Compound	Space group	Case	Theory	Average Pb 4f7/2 binding energy (core-hole method) [eV]	Maximum Pb 4f7/2 BE difference between sites [eV]
SmTlPb$_{2}$	P4/mmm, tetragonal	element: Pb	r2SCAN, with a core hole	136.60	0.00